formula, symmetry, case, functional, result
HfNbN2, #187, -, GGA-PBEsol, atomic volume 10.9 A^3/atom
K2PtC2, #164, strained +3.6% in shear between [11-20] and [1-100], PET-MAD-S 1.6 (machine-learned potential), strain-induced change in total energy 1.012 meV atom⁻¹; shear stress 0.390 GPa